| Compound | System | Method | Remark | He kinetic energy after reflection [eV] | E_out/Ein for reflected He [%] | Exit angle of the scattered He from the surface normal [deg] | Angle through which the reflected He projectile is deflected from its original direction [deg] |
|---|---|---|---|---|---|---|---|
| bare (100) face of W | one impact of a neutral 15 eV He atom, incident along the normal, on a line that passes 0.42 Å from W at the top and 1.76 Å from W 1.5 Å below the top, slab at 0 K | r2SCAN molecular dynamics | not checked against measurements; one trajectory, not a mean | 14.07 | 93.8 | 45 | 135 |